- monoclinic HfO₂, pair made of an oxygen-site vacancy and a fluorine substitutional on oxygen, charge 0, spin 1/2, on the O site with 4 Hf at a mean 2.20 Å and the O site with 3 Hf at a mean 2.08 Å, about C1 symmetry, nucleus: Hf with 6 O at 2.03 to 2.28 Å, 3.28 Å from the atom with the most spin: HSE06 (remark: hardly checked against measurements for such a metal; the orbital term is left out, and may be large; the isotropic part lacks core polarization) isotropic hyperfine coupling constant of ¹⁷⁷Hf -4.62 MHz, axial hyperfine constant b of hafnium-177 with A∥ = a + 2b -2.77 MHz